Simulation summary

With HSE06 hybrid DFT, we obtain for a neutral vacant Ge site (next to 1 Si and 3 Sn) in monoclinic GeSiCSn in Pm, monoclinic (32 atoms per supercell, pure elements as reference) (remark: doubtful: it includes the strain energy of another functional's geometry) an E_form of -0.1 eV.
Calculations on a neutral vacant Ag site (9-fold site) in triclinic Al7Ag4Ca3 in P-1, triclinic (28 atoms per supercell, pure elements as reference) with DFT (PBEsol) yield an E_form of 1.3 eV.
With DFT (PBEsol), we obtain for a neutral Cr antisite on the Mn site in triclinic Cr2MnSe4 in P-1, triclinic (28 atoms per supercell, pure elements as reference) an E_form of 0.1 eV.
Calculations on a neutral Se-on-S antisite in Cd2HgS2Se in I-4m2 (30-atom cell, from the pure elements) with PET-MAD-S 1.6 (machine-learned potential) yield an E_form of 0.1 eV.